Calculated properties

When hexagonal InCr3Te3 in P63/m is calculated with DFT-HSE06, the computed Eg^dir is 1.05 eV and the computed band gap with SOC is 0.81 eV.
When monoclinic KCeGeS4 in P21 is calculated with DFT-HSE06, the computed Eg^dir is 3.35 eV.
When rhombohedral KYPo2 in R-3m is calculated with DFT-HSE06, the computed Eg^dir is 2.48 eV, the computed band gap with SOC is 0.80 eV and the computed direct band gap with SOC is 1.61 eV.
When rhombohedral RbUCl6 in R-3m is calculated with DFT-HSE06, the computed Eg^dir is 3.58 eV.